DFT results

Li12Mg6Ga (R-3) by r2SCAN+rVV10 => D_calc 1.28 g/cm3, decomposition energy ΔEd (compound minus competing phases) 36 meV per atom, E_coh 1.80 eV per atom, total density of states (TDOS) at EF 0.34 per eV per atom